With r²SCAN, we obtain for the (11-20) surface of Cd2SeTe (P3m1) (9.1 Å film) an E_vac − E_VBM of 5.9 eV. Calculations on α-quartz GeO₂(0001) (P3₁21) (9.6 Å thick) with LDA yield an E_vac − E_VBM of 8.6 eV. Calculations on InGa₂Sb₂As(112̄0) (P3m1) (4.3 Å thick) with GGA-PBEsol yield an E_vac − E_VBM of 5.0 eV. With r²SCAN, we obtain for rock-salt YN(001) (14.6 Å thick) an E_vac − E_VBM of 3.3 eV. Calculations on wurtzite AlN(112̄0) (9.4 Å thick) with GGA-PBE yield an E_vac − E_VBM of 5.8 eV. Measurements on AlN (P63mc) find an ionisation energy of 9.5 eV (air-exposed epitaxial film, unchanged after sputter and anneal, synchrotron ARUPS). Calculations on a sheet of Zn2PI (R3m) (3 layers) with HSE06@PBE (remark: doubtful) yield an E_vac − E_VBM of 5.0 eV. Calculations on CaSO₄(110) (F4̄3m) (6.0 Å thick) with r²SCAN yield an E_vac − E_VBM of 7.8 eV. With HSE06@PBE, we obtain for rock-salt LiBr(001) (Fm3̄m) (8.1 Å thick) an E_vac − E_VBM of 7.4 eV.